DFT (LDA) run on Y2Cu2GeSn(11-20) slab (space group P3m1, trigonal), film thickness 6.5 Å (remark: doubtful: it includes the strain energy of another functional's geometry) finished: E_surf = 1.76 J m⁻²